Relaxed structures from a DFT study of an ordered monolayer of the alcohol C18H38O (R-OH → RO* + H*, R = octadecyl, H* on a surface anion) on bare MgO(100)

They can include metastable forms, forms that only their symmetry keeps from distorting, and reference structures, such as a clean host or a free molecule. Many lattices were held, and may come from another functional. Learned potentials proposed many of the starting structures, and made any amorphous part.

A slab (36 C, 76 H, 15 Mg and 17 O atoms), relaxed in rev-vdW-DF2 with the first 10 atoms held:
144
Lattice="-5.9328 2.9664 0 -2.9664 -5.9328 0 0 0 48" pbc="T T F"
O -4.468 -4.457 1
Mg -5.951 -2.973 1.04
Mg -2.985 -2.973 1.04
O -7.435 -1.491 1
O -4.468 -1.491 1
O -1.502 -1.491 1
Mg -5.951 -0.007 1.04
Mg -2.985 -0.007 1.04
Mg -0.018 -0.007 1.04
O -4.468 1.476 1
O -5.958 -2.955 3.143
Mg -7.454 -1.492 3.115
Mg -4.461 -1.492 3.138
O -5.968 -0.018 3.15
O -2.986 -0.007 3.127
Mg -4.471 1.489 3.14
Mg -4.443 -4.465 3.152
O -2.975 -2.983 3.166
Mg -1.507 -1.493 3.155
O -0.005 -0.005 3.163
O -4.464 -4.468 5.233
Mg -5.884 -3.026 5.21
Mg -5.896 0.047 5.226
Mg -2.985 0.003 5.216
O -4.443 1.489 5.244
O -4.493 -1.451 5.252
O -1.519 -1.512 5.269
Mg -3.046 -2.895 5.405
O -7.338 -1.457 5.401
Mg -0.11 -0.082 5.412
H -7.606 -1.769 6.354
O -8.497 -2.573 7.357
O -3.146 -3.067 7.478
H -2.979 -4.056 7.706
H -6.851 -3.761 7.871
H -2.332 -1.27 8.076
C -7.848 -3.447 8.26
H -5.471 1.544 8.372
C -2.827 -2.149 8.531
H -4.781 -1.26 8.576
H -2.092 -2.612 9.22
C -4.082 -1.736 9.293
H -7.115 -1.851 9.484
H -3.76 -5.002 9.645
C -7.668 -2.799 9.627
H -4.585 -2.651 9.656
H -3.342 0.139 10.105
C -3.055 -5.49 10.346
H -7.024 -3.441 10.259
C -3.815 -0.794 10.47
H -0.56 -0.518 10.628
H -5.809 0.039 10.57
H -3.079 -1.26 11.155
H -2.425 -3.651 11.289
C -5.089 -0.459 11.251
C -2.883 -4.615 11.585
H -4.925 -3.907 11.631
H -5.576 -1.403 11.564
H -4.428 1.387 12.183
C -4.185 -4.344 12.331
H -8.088 -2.121 12.275
C -4.877 0.422 12.484
H -0.99 -1.841 12.578
H -1.656 0.631 12.672
H -3.59 -2.445 13.179
H -4.136 -0.057 13.155
C -6.171 0.68 13.261
C -4.008 -3.41 13.526
H -6.062 -2.735 13.608
H -6.6 -0.287 13.587
H -5.59 2.569 14.148
H -3.249 -3.834 14.213
C -5.301 -3.157 14.296
C -5.998 1.594 14.477
H -5.715 -4.123 14.644
H -2.132 -0.734 14.573
H -4.731 -1.247 15.137
H -5.234 1.164 15.155
C -1.361 -1.142 15.257
C -5.123 -2.221 15.489
H -1.757 -2.115 15.608
H -7.19 -1.593 15.604
H -3.778 -5.157 16.096
H -4.344 -2.632 16.162
C -6.409 -1.997 16.28
C -1.199 -0.198 16.45
H -6.796 -2.971 16.636
H -3.27 0.426 16.553
H -0.422 -0.599 17.132
H -5.857 -0.078 17.111
C -2.493 0.027 17.235
C -6.234 -1.055 17.469
H -2.375 -3.417 17.592
H -2.88 -0.946 17.594
H -4.908 -3.982 18.063
H -5.447 -1.453 18.14
C -7.519 -0.84 18.267
C -2.327 0.977 18.423
H -4.395 1.608 18.533
H -7.893 -1.816 18.631
H -1.043 -1.877 19.083
H -1.547 0.58 19.103
C -3.618 1.204 19.211
C -7.349 0.113 19.449
H -3.491 -2.251 19.572
H -4.007 0.231 19.567
H -6.018 -2.812 20.046
H -6.559 -0.276 20.122
C -2.701 -2.637 20.247
C -6.41 -3.784 20.402
H -8.476 -3.145 20.518
H -3.073 -3.613 20.616
H -5.633 -4.19 21.079
H -2.154 -0.706 21.061
C -7.698 -3.553 21.193
C -2.531 -1.681 21.427
H -4.595 -1.044 21.542
H -5.124 1.408 21.549
H -7.119 -1.641 22.024
H -1.746 -2.072 22.104
C -3.822 -1.463 22.216
C -7.513 -2.611 22.383
H -3.644 -4.935 22.517
H -4.217 -2.442 22.55
H -6.732 -3.021 23.053
H -3.241 0.428 23.102
C -2.858 -5.338 23.187
C -3.659 -0.544 23.428
H -5.707 0.137 23.486
H -0.282 -0.371 23.56
H -2.285 -3.414 23.99
H -2.91 -0.978 24.121
C -4.969 -0.308 24.18
C -2.663 -4.382 24.366
H -4.748 -3.757 24.538
H -5.393 -1.282 24.485
H -7.805 -1.814 25.029
H -4.4 1.573 25.134
C -3.941 -4.159 25.174
C -4.814 0.589 25.408
H -4.306 -5.105 25.607
H -5.782 0.759 25.909
H -3.782 -3.449 26.001
H -4.131 0.136 26.145

A slab (36 C, 76 H, 15 Mg and 17 O atoms), relaxed in rev-vdW-DF2 with the first 10 atoms held:
144
Lattice="-5.9328 2.9664 0 -2.9664 -5.9328 0 0 0 48" pbc="T T F"
O -4.468 -4.457 1
Mg -5.951 -2.973 1.04
Mg -2.985 -2.973 1.04
O -7.435 -1.491 1
O -4.468 -1.491 1
O -1.502 -1.491 1
Mg -5.951 -0.007 1.04
Mg -2.985 -0.007 1.04
Mg -0.018 -0.007 1.04
O -4.468 1.476 1
Mg -4.464 -4.469 3.134
O -5.951 -2.976 3.131
O -2.972 -2.962 3.148
Mg -4.479 -1.487 3.141
Mg -1.479 -1.494 3.118
O -2.98 -0.026 3.143
Mg -7.425 -1.485 3.153
O -5.956 0 3.161
O -0.03 -0.011 3.164
Mg -4.496 1.481 3.155
O -4.492 -4.47 5.231
Mg -5.951 -2.983 5.223
Mg -3.037 -3.031 5.223
Mg -3.047 0.045 5.196
O -7.415 -1.471 5.256
O -4.44 -1.524 5.278
O -4.476 1.483 5.256
Mg -8.821 -2.888 5.399
O -1.593 -1.539 5.368
Mg -5.894 -0.098 5.456
H -1.303 -1.212 6.307
O -0.486 -0.398 7.334
H -2.381 0.471 7.53
O -5.966 0.102 7.59
H -6.086 1.132 7.668
H -3.507 -3.744 7.924
C -1.458 0.249 8.123
H -4.257 -0.874 8.27
C -3.944 -4.368 8.728
C -5.154 -0.372 8.68
H -1.781 -0.427 8.944
H -4.229 1.539 8.979
H -4.824 -3.815 9.111
H -5.729 -1.135 9.242
H -7.941 -2.04 9.451
C -4.77 0.791 9.589
C -2.931 -4.551 9.855
H -2.115 -2.549 9.878
H -5.702 1.29 9.917
H -2.999 -0.059 10.527
H -3.341 -5.278 10.586
C -2.604 -3.25 10.583
C -3.936 0.444 10.825
H -3.55 -2.762 10.895
H -6.12 -3.479 10.96
H -6.686 -0.933 11.502
H -4.48 -0.28 11.462
C -3.608 1.702 11.636
C -7.65 -0.485 11.811
H -1.003 -1.41 11.921
H -4.551 2.158 11.993
H -4.682 -4.88 12.469
H -2.191 -4.195 12.482
C -1.46 -2.164 12.593
C -5.638 -4.45 12.824
H -4.936 -2.405 12.904
H -2.428 -1.732 12.913
H -5.522 0.188 13.492
H -3.106 0.728 13.51
C -5.363 -3.158 13.597
C -6.495 0.606 13.814
H -6.324 -2.732 13.947
H -5.844 2.665 13.929
H -3.451 -3.726 14.443
H -6.943 -0.159 14.48
C -6.26 1.891 14.604
C -4.425 -3.331 14.792
H -3.791 -1.263 14.896
H -1.299 -0.676 14.954
H -4.351 1.316 15.447
H -4.836 -4.104 15.473
C -4.198 -2.037 15.577
C -5.323 1.711 15.798
H -7.655 -2.156 15.904
H -5.174 -1.646 15.925
H -2.284 -2.587 16.426
H -5.735 0.936 16.475
C -8.059 -2.932 16.585
C -3.261 -2.2 16.774
H -3.099 -5.507 16.941
H -2.639 -0.128 16.879
H -6.141 -3.492 17.418
H -3.666 -2.976 17.454
C -3.042 -0.906 17.559
C -7.115 -3.102 17.774
H -6.479 -1.036 17.88
H -4.017 -0.52 17.912
H -1.126 -1.465 18.4
H -4.552 2.055 18.455
C -6.888 -1.811 18.559
C -2.099 -1.07 18.752
H -4.422 -4.937 18.852
H -7.863 -1.418 18.908
H -4.979 -2.378 19.406
H -2.505 -1.842 19.436
C -1.867 0.224 19.533
C -5.952 -1.982 19.754
H -5.298 0.078 19.869
H -2.839 0.621 19.883
H -6.366 -2.756 20.432
H -5.891 2.618 20.382
C -5.722 -0.693 20.543
C -0.929 0.053 20.73
H -3.219 -3.825 20.837
H -6.696 -0.291 20.884
H -3.83 -1.291 21.404
H -1.345 -0.715 21.412
C -3.658 -4.587 21.512
C -4.799 -0.879 21.746
H -4.63 -4.172 21.841
H -4.106 1.168 21.872
H -7.715 -2.238 22.4
H -5.23 -1.647 22.418
C -4.55 0.403 22.54
C -2.747 -4.772 22.727
H -2.043 -2.727 22.822
H -5.516 0.824 22.878
H -3.198 -5.521 23.409
H -2.677 -0.242 23.398
C -2.487 -3.48 23.502
C -3.632 0.194 23.746
H -3.451 -3.052 23.837
H -5.867 -3.688 23.879
H -6.538 -1.124 24.371
H -4.082 -0.561 24.418
C -3.355 1.477 24.528
C -7.503 -0.704 24.711
H -0.887 -1.601 24.838
H -4.284 1.902 24.939
H -7.942 -1.463 25.385
H -2.664 1.299 25.368
C -1.323 -2.378 25.488
H -2.264 -1.973 25.897
H -6.563 0.43 26.33

A slab (36 C, 76 H, 15 Mg and 17 O atoms), relaxed in rev-vdW-DF2 with the first 10 atoms held:
144
Lattice="-5.9328 2.9664 0 -2.9664 -5.9328 0 0 0 48" pbc="T T F"
O -4.468 -4.457 1
Mg -5.951 -2.973 1.04
Mg -2.985 -2.973 1.04
O -7.435 -1.491 1
O -4.468 -1.491 1
O -1.502 -1.491 1
Mg -5.951 -0.007 1.04
Mg -2.985 -0.007 1.04
Mg -0.018 -0.007 1.04
O -4.468 1.476 1
Mg -4.48 -4.465 3.147
O -5.958 -2.976 3.144
O -2.988 -2.975 3.133
Mg -7.437 -1.49 3.132
Mg -4.453 -1.477 3.15
Mg -1.511 -1.482 3.149
O -5.943 -0.004 3.145
O -0.013 -0.015 3.145
Mg -4.46 1.465 3.145
O -2.988 0 3.162
Mg -5.93 -2.958 5.213
Mg -2.981 -2.976 5.219
Mg -5.964 -0.023 5.229
Mg -0.05 0.013 5.229
O -4.464 -4.438 5.273
O -7.442 -1.495 5.258
O -4.475 -1.49 5.283
O -1.482 -1.517 5.263
Mg -2.946 -0.039 5.448
O -4.481 1.495 5.387
H -4.553 1.713 6.988
H -5.934 -2.636 7.607
O -2.755 -0.092 7.64
H -3.569 -1.995 7.728
H -7.591 -1.987 7.757
H -3.304 0.684 7.97
O -4.461 1.874 8.003
C -6.891 -2.735 8.172
H -1.104 -2.031 8.401
C -3.111 -1.257 8.416
C -1.92 -1.881 9.133
H -3.894 -0.971 9.144
H -4.719 -3.52 9.533
H -2.243 -2.888 9.463
C -6.595 -2.439 9.622
H -6.236 -1.395 9.663
H -0.961 -0.144 10.015
H -7.532 -2.471 10.207
C -5.545 -3.351 10.253
C -1.386 -1.11 10.346
H -5.422 0.828 10.434
H -5.975 -4.347 10.459
H -2.23 -0.866 11.024
C -6.266 1.05 11.118
H -4.543 -1.755 11.301
H -6.704 0.072 11.396
H -3.131 -3.85 11.527
C -4.987 -2.742 11.536
H -8.226 -3.247 12.139
C -3.945 -3.603 12.239
H -5.821 -2.532 12.235
H -3.877 0.581 12.435
C -5.724 1.713 12.388
H -4.397 -4.571 12.529
H -0.633 -1.019 13.07
C -4.704 0.839 13.128
H -2.883 -1.965 13.166
H -5.178 -0.124 13.4
C -3.352 -2.921 13.468
H -7.446 -1.09 13.503
H -6.599 -3.488 14.114
C -2.329 -3.781 14.202
H -4.17 -2.648 14.165
H -2.296 0.313 14.42
C -4.116 1.487 14.385
H -2.801 -4.736 14.505
H -1.246 -2.151 15.124
C -3.105 0.602 15.12
H -4.939 1.754 15.079
C -1.731 -3.098 15.429
H -3.595 -0.345 15.42
H -5.844 -1.297 15.479
H -4.959 -3.722 16.051
H -2.548 -2.808 16.12
C -6.657 -1.004 16.174
C -5.454 -4.665 16.353
H -0.678 0.079 16.396
H -7.146 -1.949 16.48
C -1.483 0.383 17.095
H -5.559 0.619 17.089
H -3.296 1.565 17.051
H -1.98 -0.555 17.408
C -6.053 -0.322 17.399
H -4.244 -1.507 17.457
H -3.323 -3.938 18.004
C -5.053 -1.198 18.149
H -6.867 -0.021 18.088
C -3.825 -4.873 18.318
H -7.95 -3.099 18.376
H -5.55 -2.135 18.467
H -4.63 -4.562 19.013
H -3.935 0.423 19.046
C -8.759 -2.79 19.068
H -2.641 -1.71 19.435
C -4.439 -0.509 19.366
H -6.293 2.206 19.382
H -7.641 -1.173 19.977
C -3.447 -1.389 20.125
H -5.249 -0.192 20.054
C -8.142 -2.109 20.291
H -6.333 -3.299 20.364
H -3.955 -2.319 20.448
H -3.018 -4.765 20.982
H -2.317 0.226 21.022
C -7.144 -2.987 21.051
C -2.827 -0.703 21.341
H -1.027 -1.896 21.408
H -4.678 2.012 21.37
H -6.033 -1.36 21.945
H -3.634 -0.382 22.03
C -1.841 -1.594 22.095
C -6.535 -2.291 22.269
H -4.73 -3.483 22.374
H -2.348 -2.533 22.389
H -7.35 -1.971 22.948
H -0.745 0.014 23.047
C -5.544 -3.155 23.05
C -1.234 -0.937 23.335
H -5.353 0.859 23.344
H -6.046 -4.081 23.389
H -4.425 -1.519 23.915
H -2.044 -0.658 24.038
C -6.158 1.133 24.052
C -4.935 -2.438 24.258
H -6.651 0.184 24.329
H -3.123 -3.647 24.399
H -5.747 -2.101 24.928
C -3.954 -3.309 25.042
H -8.004 -3.213 25.049
C -5.549 1.775 25.297
H -4.451 -4.21 25.438
H -4.811 1.11 25.776
H -3.516 -2.763 25.893
H -6.326 2.006 26.044

A slab (18 C, 38 H, 9 Mg and 10 O atoms), relaxed in rev-vdW-DF2 with the first 6 atoms held:
75
Lattice="-5.9328 2.9664 0 -2.9664 -2.9664 0 0 0 48" pbc="T T F"
O -4.468 -1.491 1
O -1.502 -1.491 1
Mg -5.951 -0.007 1.04
Mg -2.985 -0.007 1.04
Mg -0.018 -0.007 1.04
O -4.468 1.476 1
Mg -4.459 -1.497 3.134
O -5.946 -0.015 3.139
O -2.989 -0.004 3.142
Mg -4.475 1.485 3.139
Mg -1.5 -1.492 3.152
O -0.023 -0.004 3.15
O -1.509 -1.486 5.241
Mg -5.969 0.007 5.227
Mg -2.985 -0.006 5.205
O -4.497 -1.459 5.333
O -4.455 1.46 5.279
Mg -5.914 2.924 5.343
H -4.03 -1.907 6.912
O -3.468 -2.577 7.426
H -6.62 0.615 7.854
H -2.53 -0.889 8.258
C -2.708 -1.959 8.48
H -4.505 2.175 8.545
C -7.308 0.296 8.66
H -3.295 -2.022 9.416
H -4.621 0.191 9.519
C -6.69 0.592 10.026
H -5.509 -1.215 10.118
H -6.541 1.685 10.14
C -5.366 -0.127 10.274
H -7.409 0.302 10.817
H -2.724 -0.231 11.253
C -4.818 0.119 11.681
H -3.609 -1.672 11.77
H -4.692 1.209 11.841
C -3.494 -0.586 11.965
H -5.572 -0.209 12.423
H -0.888 -0.684 12.979
C -2.994 -0.388 13.395
H -7.685 0.808 13.429
H -2.896 0.696 13.607
C -1.659 -1.08 13.669
H -3.756 -0.768 14.104
H -4.994 1.807 14.722
C -1.18 -0.927 15.112
H -5.83 0.297 15.104
H -1.109 0.15 15.365
C -5.767 1.368 15.383
H -1.943 -1.348 15.796
H -3.19 1.281 16.479
H -4.014 -0.247 16.817
C -5.317 1.482 16.84
C -3.968 0.82 17.118
H -5.266 2.552 17.127
H -6.089 1.031 17.495
H -4.376 -2.24 18.259
H -2.232 -0.811 18.563
C -3.544 0.911 18.584
H -6.47 -0.99 18.888
C -2.197 0.252 18.879
H -4.325 0.445 19.218
H -8.56 0.157 20.061
H -6.411 1.583 20.349
C -1.801 0.33 20.353
H -4.739 -1.573 20.667
C -0.455 -0.322 20.667
H -2.59 -0.146 20.967
H -6.821 -0.437 21.889
C -6.013 2.72 22.148
H -4.685 0.988 22.196
H -3.021 -2.151 22.461
C -4.671 2.059 22.462
H -0.88 -0.721 22.747
H -4.417 2.134 23.531

A slab (18 C, 38 H, 9 Mg and 10 O atoms), relaxed in rev-vdW-DF2 with the first 6 atoms held:
75
Lattice="-5.9328 2.9664 0 -2.9664 -2.9664 0 0 0 48" pbc="T T F"
O -4.468 -1.491 1
O -1.502 -1.491 1
Mg -5.951 -0.007 1.04
Mg -2.985 -0.007 1.04
Mg -0.018 -0.007 1.04
O -4.468 1.476 1
Mg -1.508 -1.482 3.142
O -5.956 -0.005 3.145
Mg -4.462 1.469 3.138
O -5.944 2.953 3.139
Mg -4.464 -1.487 3.152
O -2.986 0.001 3.151
O -4.459 -1.477 5.247
Mg -5.954 -0.011 5.216
Mg -0.032 0.008 5.224
Mg -2.945 -0.025 5.34
O -7.422 1.464 5.279
O -4.5 1.498 5.345
H -4.073 0.954 7.062
O -3.266 0.501 7.448
H -2.134 -1.942 7.95
H -4.39 -1.052 8.303
C -3.53 -0.4 8.541
H -1.401 -0.519 8.682
C -2.261 -1.209 8.77
H -3.772 0.187 9.448
H -6.77 -0.518 9.573
C -2.208 -1.901 10.13
H -5.985 0.957 10.142
H -3.075 -2.577 10.257
C -6.845 0.284 10.334
H -2.303 -1.142 10.931
H -2.346 1.084 11.246
C -6.718 -0.309 11.737
H -4.558 -0.374 11.763
H -4.605 1.979 11.932
C -5.406 -1.053 11.974
H -6.81 0.505 12.483
H -0.918 -0.231 12.947
H -3.108 -1.671 13.375
C -5.269 -1.596 13.396
C -3.955 -2.334 13.638
H -3.154 0.7 13.623
H -5.353 -0.756 14.114
H -5.392 1.485 14.665
H -7.559 0.056 15
C -0.819 0.152 15.078
C -5.437 2.379 15.318
H -1.669 -0.501 15.357
H -3.842 -1.943 15.761
H -3.88 0.309 16.418
H -6.04 -1.104 16.651
C -5.231 1.966 16.774
C -3.911 1.239 17.021
H -6.074 1.327 17.103
H -8.238 -0.098 17.415
H -2.34 -0.776 18.199
H -4.488 -2.182 18.335
C -3.675 0.904 18.493
C -2.353 0.183 18.753
H -4.514 0.289 18.873
H -3.699 1.841 19.084
H -6.689 1.202 20.007
H -5.872 2.767 20.051
C -2.091 -0.074 20.236
C -6.697 2.189 20.512
H -2.921 -0.671 20.661
H -2.107 0.892 20.778
H -5.061 0.295 21.814
H -4.24 1.869 21.824
C -6.408 2.002 22.002
C -5.076 1.302 22.264
H -0.48 0.026 22.495
H -7.233 1.429 22.465
H -4.876 1.19 23.341

A slab (18 C, 38 H, 9 Mg and 10 O atoms), relaxed in rev-vdW-DF2 with the first 6 atoms held:
75
Lattice="-5.9328 2.9664 0 -2.9664 -2.9664 0 0 0 48" pbc="T T F"
O -4.468 -1.491 1
O -1.502 -1.491 1
Mg -5.951 -0.007 1.04
Mg -2.985 -0.007 1.04
Mg -0.018 -0.007 1.04
O -4.468 1.476 1
Mg -4.46 -1.498 3.143
Mg -1.502 -1.49 3.149
O -5.956 -0.002 3.136
O -2.979 -0.012 3.14
Mg -4.476 1.482 3.144
O -0.018 -0.009 3.165
Mg -5.932 -0.026 5.212
Mg -2.998 0.01 5.234
Mg -2.974 -2.955 5.349
O -4.477 -1.477 5.253
O -7.441 1.456 5.34
O -4.461 1.469 5.271
H -7.028 1.865 6.962
O -0.597 -0.364 7.445
H -6.979 -0.907 8.257
H -4.872 0.524 8.439
C -6.098 2.292 8.769
C -4.775 1.541 8.868
H -3.029 -2.67 9.289
H -6.893 1.73 9.298
H -5.175 -1.669 9.934
H -3.022 -0.251 10.196
C -4.327 1.471 10.329
C -2.977 0.797 10.554
H -7.247 -0.465 10.737
H -5.098 0.95 10.928
H -3.39 -2.299 11.696
H -1.227 -0.884 11.965
C -2.556 0.825 12.025
C -1.204 0.171 12.304
H -5.495 -1.089 12.372
H -3.334 0.33 12.637
H -7.57 0.043 13.429
H -5.417 1.469 13.727
C -0.799 0.221 13.776
H -3.733 -1.69 14.112
C -5.382 2.528 14.054
H -1.58 -0.266 14.391
H -5.801 -0.563 15.164
C -7.927 -0.375 15.521
H -3.653 0.868 15.473
C -6.578 -1.038 15.794
H -7.886 0.685 15.845
H -5.739 2.115 16.149
H -4.027 -1.158 16.913
H -1.881 0.274 17.219
C -6.154 -0.968 17.261
C -4.807 -1.632 17.539
H -6.112 0.092 17.58
H -3.966 1.526 17.891
H -2.261 -1.743 18.674
C -4.391 -1.562 19.008
H -6.043 2.652 18.972
C -3.043 -2.221 19.294
H -4.356 -0.502 19.327
H -2.205 0.929 19.633
H -6.435 0.642 20.449
H -4.281 2.067 20.735
C -2.637 -2.153 20.766
H -2.607 -1.093 21.088
C -7.221 0.159 21.061
H -3.419 -2.631 21.385
H -4.671 0.041 22.233
H -5.493 -1.503 22.545
C -6.824 0.226 22.537
C -5.476 -0.434 22.819
H -6.795 1.284 22.855
H -7.61 -0.252 23.149
H -5.2 -0.366 23.883

A slab (36 C, 76 H, 21 Mg and 23 O atoms), relaxed in rev-vdW-DF2 with the first 14 atoms held:
156
Lattice="-8.8991 2.9664 0 -2.9664 -5.9328 0 0 0 48" pbc="T T F"
O -4.468 -4.457 1
Mg -8.917 -2.973 1.04
Mg -5.951 -2.973 1.04
Mg -2.985 -2.973 1.04
O -10.401 -1.491 1
O -7.435 -1.491 1
O -4.468 -1.491 1
O -1.502 -1.491 1
Mg -8.917 -0.007 1.04
Mg -5.951 -0.007 1.04
Mg -2.985 -0.007 1.04
Mg -0.018 -0.007 1.04
O -7.435 1.476 1
O -4.468 1.476 1
Mg -4.475 -4.458 3.149
O -8.919 -2.977 3.128
Mg -10.393 -1.497 3.123
Mg -4.465 -1.47 3.115
O -8.923 -0.008 3.131
O -0.02 0.001 3.134
Mg -7.431 1.468 3.141
O -5.931 -2.96 3.161
O -2.996 -2.962 3.15
Mg -7.428 -1.487 3.151
Mg -1.507 -1.48 3.151
O -5.945 -0.023 3.169
O -2.99 -0.015 3.172
Mg -4.474 1.455 3.165
Mg -8.92 -2.973 5.225
Mg -6.023 -3.011 5.249
Mg -2.919 -3.032 5.22
Mg -8.92 -0.012 5.228
Mg -0.01 -0.019 5.23
O -4.477 1.477 5.242
O -4.427 -4.428 5.286
O -10.388 -1.502 5.274
O -7.455 -1.499 5.261
O -1.502 -1.507 5.262
O -7.471 1.499 5.259
O -4.512 -1.581 5.417
Mg -6.039 0.056 5.413
Mg -2.89 0.083 5.426
H -4.195 -1.324 6.361
O -3.401 -0.362 7.354
O -5.885 0.03 7.503
H -9.377 -3.137 7.589
H -4.858 -0.014 7.667
H -1.522 -0.791 8.143
H -7.65 0.773 8.22
C -2.602 -0.852 8.412
C -9.086 -3.653 8.525
C -6.574 0.824 8.469
H -7.983 -3.611 8.589
H -2.812 -1.931 8.604
H -5.695 -4.053 8.742
H -9.462 -0.893 8.943
H -6.452 0.365 9.471
H -4.241 -4.518 9.642
H -10.814 -2.905 9.6
C -5.35 -4.547 9.671
C -9.711 -2.907 9.704
C -2.861 -0.066 9.694
C -9.206 -1.473 9.853
H -8.1 -1.485 9.908
H -3.951 -0.084 9.882
H -5.592 -1.783 10.118
H -9.371 1.25 10.43
H -9.497 -3.462 10.639
H -2.4 -0.59 10.55
H -6.971 -3.769 10.863
C -5.863 -3.785 10.893
H -1.975 -3.669 11
C -5.348 -2.356 11.035
H -4.241 -2.367 11.099
C -9.772 -0.771 11.088
C -9.193 0.622 11.324
H -8.093 0.551 11.426
H -5.589 0.381 11.603
H -5.603 -4.352 11.809
H -3.5 -5.563 11.859
H -9.58 -1.399 11.982
H -7.031 -1.614 12.175
C -5.927 -1.653 12.265
H -1.976 -1.617 12.48
C -5.389 -0.243 12.496
C -0.871 -1.65 12.558
H -4.285 -0.28 12.589
C -0.338 -0.234 12.767
H -8.135 2.7 12.87
H -8.61 -3.466 13.037
H -5.724 -2.27 13.163
H -3.594 -3.442 13.274
H -9.557 0.705 13.457
H -7.083 0.478 13.635
C -5.98 0.443 13.727
C -8.412 -4.075 13.943
H -2.046 0.494 13.88
C -3.909 -5.463 13.981
H -7.308 -4.11 14.04
C -3.388 -4.041 14.183
H -2.285 -4.065 14.281
H -8.68 -1.355 14.462
H -5.775 -0.169 14.627
H -3.668 -1.314 14.713
H -0.741 -0.128 14.892
H -10.113 -3.344 15.064
C -9.01 -3.376 15.163
H -5.094 -3.311 15.301
C -3.99 -3.341 15.401
C -8.481 -1.958 15.37
H -7.377 -1.988 15.47
C -3.46 -1.924 15.614
H -2.356 -1.955 15.705
H -8.749 0.764 15.895
H -8.808 -3.98 16.069
H -3.748 0.796 16.164
H -3.791 -3.947 16.307
H -10.186 -1.227 16.485
C -9.083 -1.259 16.588
H -5.157 -1.212 16.755
C -4.052 -1.236 16.844
C -8.552 0.156 16.801
H -7.448 0.123 16.9
C -3.531 0.183 17.061
H -2.427 0.161 17.148
H -8.818 2.88 17.334
H -8.886 -1.866 17.492
H -6.808 -3.037 17.62
H -3.84 -1.846 17.744
H -1.352 -2.068 17.92
C -9.149 0.856 18.022
H -5.23 0.873 18.212
C -8.604 2.267 18.232
C -4.125 0.86 18.296
H -7.5 2.224 18.309
C -6.585 -3.649 18.516
H -5.482 -3.659 18.604
H -2.944 -3.924 18.733
H -8.953 0.249 18.926
H -6.87 -0.921 19.086
H -3.901 0.248 19.193
H -1.375 0.024 19.408
C -0.269 0 19.469
C -2.704 -4.51 19.641
H -8.29 -2.958 19.654
H -10.499 -1.573 19.695
C -7.187 -2.975 19.75
C -6.663 -1.555 19.965
H -5.571 -1.555 20.117
H -8.925 2.37 20.37
H -6.971 -3.592 20.643
H -4.358 -3.734 20.835
H -7.124 -1.075 20.842
C -3.258 -3.797 20.873
H -2.864 -2.771 20.957
H -2.99 -4.336 21.797
